| Formula | Space group | System | Method | Remark | Average distance between the defect N atom and 2 neighboring O atoms [Å] | Average distance between the defect Al atom and 2 neighboring O atoms [Å] |
|---|---|---|---|---|---|---|
| anatase TiO2 | I41/amd | Al on Ti's site next to N on O's site, charge +4, C1 symmetry | RPBE at r²SCAN's lattice | the structure may be metastable in r2SCAN | 1.276 | 1.762 |